Calculated properties

amorphous InGaZnO4 (cooled at 3 K/ps), O atom (neighbours Zn at 1.96 Å (which has 4 O), In at 2.04 Å (4 O), In at 2.13 Å (6 O), Zn at 2.15 Å (3 O); 2.62 Å from the defect) at an O vacancy (charge 0; the missing O was bonded to 1 In, 1 Ga and 2 Zn; nearest metals Zn at 1.7 Å, Ga at 1.8 Å, Zn at 2.3 Å, In at 2.4 Å and Zn at 2.9 Å) / HSE06 on r2SCAN geometries (remark: such values missed their lab check; a learned potential made the glass) / ¹⁷O NMR quadrupolar coupling parameter C_Q: -3.68 MHz / electric field gradient asymmetry parameter: 0.76